Calculations on ScMgAu2Ga2 in P-3m1 with DFT (r2SCAN) yield a Fermi-level DOS projected onto Sc 3d orbitals (per eV per Sc atom) of 0.85, a Fermi-level DOS projected onto Au 5d orbitals (per eV per Au atom) of 0.10, a Fermi-level DOS projected onto Ga 4s orbitals (per eV per Ga atom) of 0.022 and a Fermi-level DOS projected onto Ga 4p orbitals (per eV per Ga atom) of 0.40.
With DFT (r2SCAN), we obtain for Hf$_6$RuGa$_2$ intermetallic in P$\bar{6}$2m a Fermi-level DOS projected onto Hf 5d orbitals (per eV per Hf atom) of 1.04, a Fermi-level DOS projected onto Ru 4d orbitals (per eV per Ru atom) of 0.43, a Fermi-level DOS projected onto Ga 4s orbitals (per eV per Ga atom) of 0.016 and a Fermi-level DOS projected onto Ga 4p orbitals (per eV per Ga atom) of 0.26.
With DFT (r2SCAN), we obtain for Y$_2$Ni$_2$Sn$_3$ intermetallic in Cmcm a Fermi-level DOS projected onto Y 4d orbitals (per eV per Y atom) of 0.54, a Fermi-level DOS projected onto Ni 3d orbitals (per eV per Ni atom) of 0.60, a Fermi-level DOS projected onto Sn 5s orbitals (per eV per Sn atom) of 0.021 and a Fermi-level DOS projected onto Sn 5p orbitals (per eV per Sn atom) of 0.27.
Calculations on FeCo2CuN in P4/mmm with DFT (r2SCAN) yield a Fermi-level DOS projected onto Fe 3d orbitals (per eV per Fe atom) of 0.98, a Fermi-level DOS projected onto Co 3d orbitals (per eV per Co atom) of 0.65, a Fermi-level DOS projected onto Cu 3d orbitals (per eV per Cu atom) of 0.19 and a Fermi-level DOS projected onto N 2p orbitals (per eV per N atom) of 0.14.
With DFT (r2SCAN), we obtain for MoCrIr$_6$ intermetallic in P4/mmm a Fermi-level DOS projected onto Mo 4d orbitals (per eV per Mo atom) of 0.45, a Fermi-level DOS projected onto Cr 3d orbitals (per eV per Cr atom) of 0.95 and a Fermi-level DOS projected onto Ir 5d orbitals (per eV per Ir atom) of 0.49.
With DFT (r2SCAN), we obtain for Ba4Rh2Ag5 in P2/m a Fermi-level DOS projected onto Ba 5d orbitals (per eV per Ba atom) of 0.49, a Fermi-level DOS projected onto Rh 4d orbitals (per eV per Rh atom) of 0.97 and a Fermi-level DOS projected onto Ag 4d orbitals (per eV per Ag atom) of 0.042.
With DFT (r2SCAN), we obtain for Ni$_3$AlGe (nickel aluminum germanide) in P$\bar{1}$ a Fermi-level DOS projected onto Ni 3d orbitals (per eV per Ni atom) of 0.35, a Fermi-level DOS projected onto Al 3p orbitals (per eV per Al atom) of 0.15, a Fermi-level DOS projected onto Ge 4s orbitals (per eV per Ge atom) of 0.043 and a Fermi-level DOS projected onto Ge 4p orbitals (per eV per Ge atom) of 0.20.
Calculations on Sr$_2$Au$_3$Ga$_5$ intermetallic in Ibam with DFT (r2SCAN) yield a Fermi-level DOS projected onto Sr 4d orbitals (per eV per Sr atom) of 0.41, a Fermi-level DOS projected onto Au 5d orbitals (per eV per Au atom) of 0.095, a Fermi-level DOS projected onto Ga 4s orbitals (per eV per Ga atom) of 0.053 and a Fermi-level DOS projected onto Ga 4p orbitals (per eV per Ga atom) of 0.39.